Simulation summary

YAlCO in P63mc; r2SCAN meta-GGA; maximum phonon frequency: 797 cm^-1; mean vibrational frequency: 379 cm^-1; Debye temp. (from avg. phonon frequency): 727 K; maximum phonon gap width Δω_max: 43 cm^-1; zero-point vibrational energy: 70.5 meV/atom; c_v at 298 K: 0.518 J g⁻¹ K⁻¹
BaSr3Sb2O in No. 107; r2SCAN+rVV10; maximum phonon frequency: 377 cm^-1; zone-center wavenumber ν_LO of the highest longitudinal mode: 320 cm^-1; mean vibrational frequency: 129 cm^-1; Debye temp. (from avg. phonon frequency): 247 K; maximum phonon gap width Δω_max: 8 cm^-1; zero-point vibrational energy: 24.0 meV/atom
MgCoTeO6 in P-31c; r2SCAN+U; maximum phonon frequency: 729 cm^-1; zone-center wavenumber ν_LO of the highest longitudinal mode: 726 cm^-1; mean vibrational frequency: 421 cm^-1; Debye temp. (from avg. phonon frequency): 807 K; maximum phonon gap width Δω_max: 16 cm^-1; zero-point vibrational energy: 78.3 meV/atom
ZnBeSe2 in No. 31; r2SCAN meta-GGA; maximum phonon frequency: 522 cm^-1; zone-center wavenumber ν_LO of the highest longitudinal mode: 520 cm^-1; mean vibrational frequency: 231 cm^-1; Debye temp. (from avg. phonon frequency): 442 K; maximum phonon gap width Δω_max: 129 cm^-1; zero-point vibrational energy: 42.9 meV/atom
ordered Sc2Te2.5Se0.5 in No. 12; r2SCAN+rVV10 (remark: may be too low, without LO-TO splitting); maximum phonon frequency: 273 cm^-1
ordered SrTe0.75Se0.25 in No. 13; r2SCAN+rVV10; maximum phonon frequency: 178 cm^-1; zone-center wavenumber ν_LO of the highest longitudinal mode: 178 cm^-1; mean vibrational frequency: 103 cm^-1; Debye temp. (from avg. phonon frequency): 197 K; maximum phonon gap width Δω_max: 0 cm^-1; zero-point vibrational energy: 19.1 meV/atom
Rb2NaRhCl6 in P-3m1; r2SCAN+rVV10; maximum phonon frequency: 327 cm^-1; zone-center wavenumber ν_LO of the highest longitudinal mode: 325 cm^-1; mean vibrational frequency: 159 cm^-1; Debye temp. (from avg. phonon frequency): 305 K; maximum phonon gap width Δω_max: 49 cm^-1; zero-point vibrational energy: 29.6 meV/atom
K2BiF5 in No. 62; r2SCAN meta-GGA; maximum phonon frequency: 442 cm^-1; zone-center wavenumber ν_LO of the highest longitudinal mode: 442 cm^-1; mean vibrational frequency: 186 cm^-1; Debye temp. (from avg. phonon frequency): 358 K; maximum phonon gap width Δω_max: 0 cm^-1; zero-point vibrational energy: 34.7 meV/atom